We ran r2SCAN+rVV10 on BaSc2Sb2 (I4/mmm, no. 139) and found that its barium site moment is 0.06 Bohr magnetons, its scandium site moment is 0.51 Bohr magnetons and its antimony site moment is -0.05 Bohr magnetons. When Ce8CrS17 (C2/m, no. 12) is calculated with r²SCAN, the chromium site moment is 2.61 Bohr magnetons. When NaCu2HgCl6 (C2/c, no. 15) is calculated with r2SCAN+U+rVV10, the copper site moment is 0.33 Bohr magnetons. We ran r²SCAN on VNi4Ir (Cmcm, no. 63) and found that its vanadium site moment is -0.44 Bohr magnetons and its iridium site moment is 0.24 Bohr magnetons. We ran r²SCAN on Rh2TaSn (I4/mmm, no. 139) and found that its rhodium site moment is 0.16 Bohr magnetons and its tantalum site moment is 0.10 Bohr magnetons. When HfV6Sn6 (P6/mmm, no. 191) is calculated with r²SCAN, the hafnium site moment is -0.06 Bohr magnetons. We ran r²SCAN on Li3MnV2Se6 (C2/m, no. 12) and found that its manganese site moment is 4.01 Bohr magnetons and its vanadium site moment is 1.88 Bohr magnetons. We ran r²SCAN on Ti5MnCo4 (P4/mmm) and found that its manganese site moment is 0.05 Bohr magnetons.